{"formula": "MnCl2(s)", "sg": "R-3m", "case": "etch reaction MnCl2(s) + 2 CH3COOH(g) → Mn(CH3COO)2(g) + 2 HCl(g)", "xc": "RPBE//r2SCAN+rVV10", "remark": "only r2SCAN+rVV10 has a lab check's verdict", "overall reaction energy per atom removed [eV]": 1.45}
{"formula": "PdCl2(s)", "sg": "Pnnm", "case": "etch reaction PdCl2(s) + 2 CH3OH(g) → Pd(OCH3)2(g) + 2 HCl(g)", "xc": "rev-vdW-DF2//r2SCAN+rVV10", "remark": "only r2SCAN+rVV10 has a lab check's verdict", "overall reaction energy per atom removed [eV]": 3.80}
{"formula": "Cl-terminated (-111) surface of monoclinic HfO2 with 9.2 Cl atoms per nm²", "case": "reaction Hf* + 4 Cl* + 3 CF3COOH(g) → Hf vacancy + HfCl(CF3COO)3(g) + 3 HCl(g) at a top Hf atom (originally bonded to 4 O and 3 Cl), 1.31 nm² surface cell", "xc": "r2SCAN+rVV10", "remark": "this method missed its lab check on which materials etch; includes the strain of a crowded layer; may include a rearrangement of the surface", "overall reaction energy per atom removed [eV]": 1.44}
{"formula": "bulk CdF2", "sg": "Fm-3m", "case": "etch reaction CdF2(s) + Hacac(g) → CdF(acac)(g) + HF(g)", "xc": "rev-vdW-DF2//r2SCAN+rVV10", "remark": "only r2SCAN+rVV10 has a lab check's verdict", "overall reaction energy per atom removed [eV]": 2.30}